Computed values

- methyl-functionalized amorphous SiO₂ (model of SiOCH) with 2.8 Si-CH₃/nm² and 1.4 OH/nm², MoO2Cl2 adsorbed on a full inhibitor layer of bis(dimethylamino)dimethylsilane (bound by SiMe2(NMe2)2 + H* → SiC4H12N* + C2H7N; 0.7 per nm²), simulation cell cross-section 1.45 nm²: optB88-vdW//r²SCAN+rVV10 (remark: not checked against measurements; one patch of a glass that a learned potential made; the slab may have a lower form) molecular adsorption energy (negative if bound) -0.64 eV
- Ru(0001), with a full layer of H in fcc hollows, MoO2Cl2 adsorbed, 1.01 nm² cell: rev-vdW-DF2//r²SCAN+rVV10 (remark: not checked against measurements) molecular adsorption energy (negative if bound) -0.37 eV
- amorphous Si₃N₄ with surface densities of 4.3 NH₂ and 4.3 NH per nm², RuO4 adsorbed on a full inhibitor layer of HCOOH (bound by HCOOH + NH2* → CHO2* + NH3; 4.3 per nm²), simulation cell cross-section 1.16 nm²: rev-vdW-DF2//r²SCAN+rVV10 (remark: not checked against measurements; one patch of a glass that a learned potential made; the slab has a lower form) molecular adsorption energy (negative if bound) -0.44 eV
- pristine W(110), AlCl3 adsorbed, simulation cell cross-section 1.13 nm²: rev-vdW-DF2//r²SCAN+rVV10 (remark: this method missed its lab check on desorption) molecular adsorption energy (negative if bound) -2.43 eV
- bare TiN(100) slab, tetrakis(dimethylamido)hafnium adsorbed on a full inhibitor layer of ethanol (bound by EtOH → C2H5O* + ½ H2; 6.7 per nm²), simulation cell cross-section 1.78 nm²: rev-vdW-DF2//r²SCAN+rVV10 (remark: not checked against measurements) molecular adsorption energy (negative if bound) -0.49 eV
- hydroxylated m-ZrO₂(1̄11) surface (4.5 bridging OH/nm²), tricarbonyl(trimethylenemethane)ruthenium adsorbed on a full inhibitor layer of butylphosphonic acid (bound by BuPO3H2 + OH* → PC4H10O3* + H2O; 4.5 per nm²), less one molecule per cell,, simulation cell cross-section 1.33 nm²: ωB97M-V//r²SCAN+rVV10 (remark: not checked against measurements; the reference layer relaxed to a lower form) molecular adsorption energy (negative if bound) -0.66 eV
- amorphous TiO₂ with 4.1 OH per 100 Å² of surface, MoCl5 adsorbed, simulation cell cross-section 1.46 nm²: HSE06-D3(BJ)//r²SCAN+rVV10 (remark: not checked against measurements; includes a surface proton's move; one patch of a glass that a learned potential made) molecular adsorption energy (negative if bound) -1.62 eV
- bare Mo(110), MoOF4 adsorbed on a full inhibitor layer of acetylacetone (enol) (bound by Hacac → C5H7O2* + ½ H2; 3.3 per nm²), 1.54 nm² cell: r²SCAN+rVV10 (remark: not checked against measurements; the adsorbed precursor is ionized, so this holds only at about one per cell) molecular adsorption energy (negative if bound) -1.36 eV
- amorphous HfO₂ with 6.7 OH per 100 Å² of surface, methoxo(methyl)bis(methylcyclopentadienyl)hafnium adsorbed on a full inhibitor layer of acetic acid (bound by AcOH + OH* → C2H3O2* + H2O; 6.7 per nm²), simulation cell cross-section 1.19 nm²: optB88-vdW//r²SCAN+rVV10 (remark: not checked against measurements; one patch of a glass that a learned potential made) molecular adsorption energy (negative if bound) -1.15 eV
- amorphous Al₂O₃ with 7.2 OH per 100 Å² of surface, PH3 adsorbed, simulation cell cross-section 1.11 nm²: optB88-vdW//r²SCAN+rVV10 (remark: not checked against measurements; includes a surface proton's move; one patch of a glass that a learned potential made; the slab has a lower form) molecular adsorption energy (negative if bound) -0.51 eV
- pristine Cu(111), trimethoxy(propyl)silane adsorbed, simulation cell cross-section 1.48 nm²: optB88-vdW//r²SCAN+rVV10 (remark: not checked against measurements) molecular adsorption energy (negative if bound) -1.09 eV